formula & space group & case & functional & remark & result \\
\hline
wurtzite-structure GaN containing 6.25 at.% zinc and 2.08 at.% tungsten relative to total cations & - & single-domain, fully relaxed Ga$_{44}$Zn$_{3}$WN$_{48}$ supercell, one special quasi-random structure & r2SCAN+rVV10 & not checked against measurements & piezoelectric coefficient e$_{33}$ 0.78 C/m²; piezoelectric coefficient e$_{31}$ -0.45 C/m²; piezoelectric coefficient e$_{15}$ -0.29 C/m²; e$_{31}$,f -0.65 C/m² \\
TiCl$_{4}$ adsorbed at the bare (100) facet of TiC & - & intact molecule, surface coverage 0.82 nm^-2 & r2SCAN+rVV10 & this method missed its lab check & E$_{slab}$+ads − E$_{slab}$ − E$_{ads}$,free -3.10 eV \\
bare Rh(111) surface & - & O atom (in O3Ru; bonded to Ru, and to Rh of the surface; one of 2 alike) of reacted RuO4 (split into O3Ru (on Rh) and O (on Rh)), adsorbate coverage of 1.01 per nm² & r2SCAN ΔSCF on r2SCAN+rVV10 geometries & not checked against measurements; other products may be lower & O 1s binding energy shift relative to O bonded to Ru in gas-phase RuO$_{4}$ (work function of the adsorbate-free surface added) -4.59 eV; initial-state component of the O 1s binding energy shift with respect to O bound to Ru in gaseous RuO$_{4}$, vacuum-referenced by adding the adsorbate-free surface's work function -1.12 eV; final-state component ΔE$_{final}$ of the O 1s shift from O bonded to Ru in RuO$_{4}$ gas, after addition of the work function of the surface without adsorbate -3.47 eV \\
As dangling bond (backed by two Ga and one As) near the interface of Al2O3 on As-terminated GaAs(001) & - & 1.2 Å into the GaAs from interface 2, the lower As-terminated (001) face of GaAs against Al2O3, Fermi level at the VBM of GaAs, against H2 molecules & HISS & one site in one model; not checked against measurements & defect formation energy with the hydrogen-passivated site as the starting structure, charge -1 0.39 eV \\
B_Si substitutional defect at the coincidence-site interface of B20-type CoSi(001) and Ti-terminated TiN(111) & - & one impurity atom per 1.15 nm², near-coincidence match of 6:15 surface cells, in-plane rotation 0°, misfit accommodated by straining TiN 1.5% and -2.4% & DFT (PBEsol) & not checked against measurements; an idealized interface, with no sites tried inside the TiN; the interface was relaxed in a higher electronic state & minimum segregation energy over all sites, relative to a substitutional site in bulk CoSi (negative if bound) -1.14 eV \\
clean (0001) face of Al$_{2}$O$_{3}$ in the alpha phase & - & C atom (in C4H10AlO; bonded to 3 H and C; one of 2 alike) of reacted AlMe2(OiPr) (split into C4H10AlO (on Al and O) and CH3 (on Al)), adsorbate coverage of 0.73 per nm² & PBEsol ΔSCF on r2SCAN+rVV10 geometries & not checked against measurements; other products may be lower & C 1s binding energy shift relative to C bonded to 3 H and C in gas-phase AlMe2(OiPr) -0.24 eV \\
Al(C$_{2}$H$_{5}$)Cl$_{2}$ adsorbate on the Al/Sc-terminated Al$_{3}$Sc(111) facet & - & - & RPBE//rev-vdW-DF2 & the same calculation in rev-vdW-DF2 missed its lab check & chemisorption or physisorption energy (negative if bound) -0.73 eV; formation energy relative to Al(s), CH$_{4}$(g), HCl(g) and H$_{2}$(g) -1.22 eV \\
gaseous Si(CH2Ph)F3 & - & - & PBE0-D3(BJ) & - & d_Si-C (central atom-ligand bond) 1.840 angstrom; d_Si-F (central atom-ligand bond) 1.580 angstrom; partial charge on the central Si from IAO population analysis 1.94 e; q$_{Bader}$(Si), central atom 3.21 e \\
dissociation of adsorbed SiHF$_{2}$ into SiHF* and F* on Si-terminated NiSi$_{2}$(111) & - & - & optB88-vdW//rev-vdW-DF2 & the same calculation in rev-vdW-DF2 missed its lab check & E$_{TS}$ − E$_{IS}$, with the adsorbed reactant as initial state 0.97 eV \\
H$_{3}$O⁺-assisted B–O bond scission by aqueous H$_{3}$PO$_{4}$ in the B(OH)$_{2}$–OSi(OH)$_{3}$ cluster model of borosilicate glass & - & 3 additional explicit water molecules, 1 M preassociated etchant, associative pathway & ωB97M-V/C-PCM//B3LYP-D4 & this method missed its lab check & activation free energy at 25 °C (largest rise from the reactants or any earlier minimum) 61.3 kJ/mol; log10 of the Eyring rate constant per bond (s⁻¹) at 25 °C and 1 M preassociated etchant 2.1 \\
one F atom replacing one O atom in amorphous In-Ga oxide (In:Ga atomic ratio 2:1) & - & first shell of the O site before the defect is introduced: Ga at 1.81 Å, In at 2.14 and 2.28 Å & r2SCAN meta-GGA & a learned potential made the glass; not checked against measurements; one site in one model & energy of reaction of ½F$_{2}$ with the oxygen vacancy of charge 0 to give a filled site of charge +1 (Fermi level at the bottom of the conduction band, negative if energetically favourable) -5.11 eV; energy of reaction of ½F$_{2}$ with the oxygen vacancy of charge +2 to give a filled site of charge +1 (Fermi level at the bottom of the conduction band, negative if energetically favourable) -3.94 eV \\
2H-WS2 & P63/mmc & Gd on W's site & HSE06 hybrid DFT & the carriers may be the host's own; not converged with the cell's size; not checked against measurements; 4f levels left out & (−/2−) CTL above the VBM 0.93 eV; (−/2−) CTL below the CBM 0.66 eV \\
freestanding (101)-oriented tetragonal ZrO$_{2}$ (P42/nmc) thin film with a thickness of 5 cation layers & - & indices based on a 3.6 × 3.6 × 5.2 Å unit cell, -1.5% in-plane biaxial strain, no adsorbates & r2SCAN+rVV10 & not checked against measurements & ECoN in cation layer 1 from the surface (mean of both sides) 6.3; ECoN in cation layer 2 from the surface (mean of both sides) 7.1; ECoN in cation layer 3 from the surface (mean of both sides) 7.0 \\
reaction AlH$_{2}$Cl(g) + e⁻ → AlHCl⁺(g) + H⁻(g) + e⁻ & - & - & B2GP-PLYP-D3(BJ)//ωB97X-D3(BJ) & not checked against measurements & thermochemical onset at 0 K 10.37 eV \\
amorphous In-Ga-Zn oxide (In:Ga:Zn = 10:1:1) & - & O atom (neighbours Zn at 1.94 Å (which has 4 O), Ga at 1.99 Å (5 O), In at 2.19 Å (6 O), In at 2.37 Å (6 O); 1.52 Å from the defect) at an O vacancy (charge +2; the missing O was bonded to 3 In and 1 Zn; nearest metals Zn at 2.1 Å, In at 2.2 Å, In at 2.3 Å, In at 2.3 Å and Ga at 3.4 Å) & r2SCAN meta-GGA & not checked against measurements; a learned potential made the glass; without the cell's charged background, about 0.2 eV higher per unit of positive charge; with the core hole its sign may differ & initial-state ΔBE(O 1s) vs. the O mean in the defect-free film 0.36 eV; initial-state chemical shift of the O 1s XPS binding energy from the same atom's defect-free value 0.84 eV \\
gaseous Se(NH2)(NEtMe) & - & name: amido(ethylmethylamido)selenium & ωB97M-V without VV10//ωB97X-D3(BJ) & not checked against measurements & α$_{iso}$ (static, electronic) 12.7 Å3 \\
dissociation of adsorbed CH$_{3}$N(CH)CH$_{2}$CN(CH$_{3}$)CH$_{3}$ into adsorbed CH$_{3}$N(C)CH$_{2}$CN(CH$_{3}$)CH$_{3}$ and H on Ni(111) & - & - & rev-vdW-DF2 & not checked against measurements & reaction energy E$_{rxn}$, non-interacting separate adsorbates -0.50 eV \\
reduced-density amorphous InGaZnO$_{4}$ (ρ = 5.53 g cm⁻³) & - & O atom (bonded to 3 In at 2.09 to 2.17 Å), sample 1, generated by quenching, no defect introduced & r2SCAN meta-GGA & such values missed their lab check; a learned potential made the glass & ¹⁷O C_Q 5.92 MHz; electric field gradient asymmetry parameter 0.12 \\
dual cation-doped m-Hf$_{0.5}$Zr$_{0.5}$O$_{2}$ (P21/c) with Al on 3.12% and Ga on 3.12% of cation sites and charge-compensating vacancies on 1.56% of O sites & - & 0 GPa, Hf$_{15}$Zr$_{15}$AlGaO$_{63}$ quasirandom supercell, single configuration & HSE06 hybrid DFT & not checked against measurements & orientationally averaged ε$_{∞}$ 4.31 \\
elementary step AlH$_{3}$Cl* → AlH$_{2}$Cl* + H* at the Al/Rh-terminated (110) surface of RhAl & - & - & r2SCAN+rVV10//rev-vdW-DF2 & this method puts whole depositions too far uphill & reaction energy E$_{rxn}$, non-interacting separate adsorbates -0.59 eV \\
adsorbed NHNH on Mo(111) & - & - & detailed balance with unit sticking on r2SCAN+rVV10//rev-vdW-DF2 & the same calculation in rev-vdW-DF2 missed its lab check on binding energies & log10 of the rate constant for desorption in s⁻¹ at 200 °C -17.3; log10 of the rate constant for desorption in s⁻¹ at 300 °C -11.3; log10 of the rate constant for desorption in s⁻¹ at 400 °C -7.2 \\
monoclinic hafnium(IV) oxide & - & defect pair of an O vacancy and a Hf vacancy, charge -1, spin 1/2, on the O site with 3 Hf at a mean 2.08 Å, about C1 symmetry, nucleus: O with 4 Hf at 2.14 to 2.26 Å, 2.74 Å from the atom with the most spin & r2SCAN on HSE06 geometries & this charge is never the stable one & eQV_zz/h at the ¹⁷O nucleus -0.79 MHz; atomic spin population (Voronoi partitioning) 0.020 electrons \\
amorphous TiO$_{2}$ with 4.1 OH/nm² & - & reaction MoCl5 → MoCl4* + Cl* at a full inhibitor layer of butanethiol (bound by BuSH + OH* → C4H9S* + H2O; 2.7 per nm²), supercell area 1.46 nm², p$_{gas}$ = 10 Pa & transition-state theory on HSE06-D3(BJ)//r2SCAN+rVV10 & not checked against measurements; from a constrained structure, not a true saddle; one patch of a glass that a learned potential made; with estimated vibrations & log10 of the surface reaction rate constant relative to the adsorbed state, k in s⁻¹, T = 400 °C 5.3 \\
He + Ru system (two neutral atoms in free space) & - & lowest-energy state found, separate α and β spatial orbitals & scalar-relativistic r2SCAN & - & number of spin-up minus spin-down electrons with the atoms 0.8 Å apart 2; number of spin-up minus spin-down electrons with the atoms 0.9 Å apart 2; number of spin-up minus spin-down electrons with the atoms 1 Å apart 2; number of spin-up minus spin-down electrons with the atoms 1.1 Å apart 2; number of spin-up minus spin-down electrons with the atoms 1.2 Å apart 2; number of spin-up minus spin-down electrons with the atoms 1.3 Å apart 2 \\
P42/nmc tetragonal HfO$_{2}$, Al on 12.5% of cation sites, compensating O vacancies on 3.12% of O sites & - & ε$_{xx}$ = ε$_{yy}$ = -2% referred to the polar phase's (001) plane, this phase's own lowest-energy orientation, one SQS realization, Hf$_{28}$Al$_{4}$O$_{62}$ & r2SCAN+rVV10 & not checked against measurements; the tetragonal cell is distorted, and is tetragonal only on average & short lattice constant of the pseudocubic cell 4.874 angstrom; middle pseudocubic lattice parameter 5.143 angstrom; longest pseudocubic lattice parameter 5.222 angstrom \\
gaseous ZrF2(NMe2)2⁻ & - & doublet, anion of: bis(dimethylamido)difluorozirconium & ωB97X-D3(BJ) & the ion is at best metastable & vibrational zero-point energy 4.510 eV \\
bare Pt(111) & - & reaction [C6H15O3Si]* + Hf(NMe2)4 → NMe2* + [C6H15O3Si]Hf(NMe2)3* (Hf(NMe2)4 = tetrakis(dimethylamido)hafnium) at a full inhibitor layer of trimethoxy(propyl)silane (bound by Si(nPr)(OMe)3 → SiC6H15O3* + ½ H2; 1.8 per nm²), 1.67 nm² cell, gas at 10 Pa & transition-state theory on optB88-vdW//r2SCAN+rVV10 & not checked against measurements; an unconfirmed saddle; the product can fall back, so it assumes a further step that takes 1 s; with estimated vibrations & lg(r$_{net}$ / s⁻¹) per site, competing pathways excluded, T = 150 °C -13.9; lg(r$_{net}$ / s⁻¹) per site, competing pathways excluded, T = 250 °C -14.7; lg(r$_{net}$ / s⁻¹) per site, competing pathways excluded, T = 350 °C -15.3 \\
AlN (10$\bar{1}$0) surface, NH$_{2}$:Al = 1:1 and H:N = 1:1 in the top layer, NH$_{2}$ on Al and H on N & - & reaction N-H* + N-AlMe(OiPr)* → (N)2Al(OiPr)* + CH4 (later ligand exchange; following N-H* + AlMe2(OiPr) → N-AlMe(OiPr)* + CH4; the grafted Al is bonded to one N and one NH2 of the surface), slab model with a 0.93 nm² lateral cell & transition-state theory on ωB97M-V//r2SCAN+rVV10 & r2SCAN+rVV10 missed its lab check on barriers; may be largely strain & log10 of the rate constant in s⁻¹ at 100 °C -10.3; log10 of the rate constant in s⁻¹ at 200 °C -5.5; log10 of the rate constant in s⁻¹ at 300 °C -2.3; log10 of the rate constant in s⁻¹ at 400 °C -0.1 \\
NiAl & Pm-3m & dissolved Fe, rich limits set by the pure elements or spontaneous vacancies, ignoring other compounds & PBEsol on r2SCAN geometries & the same calculation in r2SCAN missed its lab check; this route is in doubt & equilibrium E$_{a}$ for Ni-vacancy-assisted diffusion from the ground-state site, Ni-rich 4.48 eV; equilibrium activation energy for diffusion by the Ni vacancy mechanism, relative to its most stable site (Al-rich limit) 2.92 eV \\
Si replacing Al at the Σ9 (221) symmetric tilt boundary about [1$\bar{1}$0] in CsCl-type RuAl & - & segregation site: most compressed Al, boundary area per solute atom = 0.80 nm² & r2SCAN meta-GGA & not checked against measurements & energy of the segregated solute minus that of the solute on a substitutional site in bulk RuAl -0.32 eV \\
formation of PtH$_{2}$(CH$_{3}$)$_{2}$(CO)$_{2}$ from Pt(CH$_{3}$)$_{2}$(CO)$_{2}$ and H$_{2}$ by gas-phase oxidative addition & - & - & PW6B95-D3(BJ)//ωB97X-D3(BJ) & the same calculation in ωB97M-V missed its lab check on transition metals' reaction enthalpies & enthalpy change from reactants to products at 298 K 79.8 kJ/mol \\
reaction Ti(N(CH3)2)2Cl2(g) + Si2Cl6(g) + 3 H2(g) → TiSi2(s) + 2 CH3NCH2(g) + 8 HCl(g) & - & - & ωB97M(2) with measured sublimation enthalpies and rev-vdW-DF2's formation energy of the solid & the same calculation in ωB97M-V missed its lab check & reaction enthalpy ΔH at T = 298 K 7.99 eV \\